formula & symmetry & theory & result \\
\hline
SrGe6N8 & Imm2 & r2SCAN meta-GGA & cell volume per atom 13.6 Å^3/atom \\
Ca$_{6}$Bi$_{3}$Br$_{2}$Cl & P31m & r2SCAN meta-GGA & formation energy from the elements -1.54 eV/atom \\